{"compound": "perovskite SrOsO3", "space_group": "No. 62", "method": "r2SCAN", "Os 5d PDOS per atom integrated over occupied states": 5.7, "E_F-referenced center of mass of the occupied Os 5d partial DOS [eV]": -4.20, "O 2p PDOS per atom integrated over occupied states": 5.1, "E_F-referenced center of mass of the occupied O 2p partial DOS [eV]": -5.26}